Calculated properties

## GeSiN2O(001) surface [P21, no. 4], film thickness 9.6 Å
HSE06 results
electron affinity: 3.24 eV

## Ni, (0001) surface slab, thickness ≈ 8 Å, Fe substituted for the outermost Ni
LDA results
mean distance to the nearest neighbour: 2.415 Å
height between the outermost atoms: 5.966 Å
distance from a replaced site to the nearest atom of the rest of the film: 2.415 Å

## spinel MgGa2O4 [Fd-3m], neutral Mg-on-Ga antisite, 28-atom cell
r²SCAN results
remark: doubtful
net spin moment of the cell: 0.002 μB
largest spin moment on one atom: 0.061 μB

## half-Heusler SnCuMg(110) surface, film thickness 10.9 Å
LDA results
work function: 4.46 eV

## ZnHg2Te3 [C2, no. 5], Al on the Hg site (Al_Hg), 1 in every 8 substituted
LDA results
remark: doubtful: it includes the strain energy of another functional's geometry
substitution energy: -0.12 eV

## Al6Cu3IrRu4 [Amm2, no. 38], Sn on the Al site (Sn_Al) (site 2 of 6), doped with 8.33% tin
r²SCAN results
density of states within about 0.4 eV of the Fermi level: 0.458 states/eV per atom

## Ti3Ni3Cd2Si [Amm2]
r²SCAN results
energy of formation: -0.32 eV per atom

## 1T-HfS2 [P-3m1, no. 164], 2D slab, 5-layer-thick film
PBE+D3(BJ) results
cleavage energy: 0.42 J/m²

## NiTiSi4 [R-3m, no. 166]
SevenNet-l3i5 (machine-learned potential) results
bulk modulus: 114 GPa

## ordered CdSe0.5Te0.5(11-20) surface [P3m1, no. 156], film thickness 4.5 Å
SevenNet-0 (machine-learned potential) results
surface energy: 0.14 J/m²

## half-Heusler LaPtBi [F-43m]
r²SCAN results
volume: 27.8 Å³ per atom

## SnGe [F-43m], (110) surface, 8.8 Å film, hydrogen-capped
PW91 results
ionization potential: 4.60 eV